Computed values

We ran DFT-PBEsol on OsAsP in P21212 (2 + 2 superlattice) and found that its volume is 15.8 Å³ per atom.
When PdNi in #164 (2/2 superlattice) is calculated with MEAM (force field), the volume is 13.1 Å³ per atom.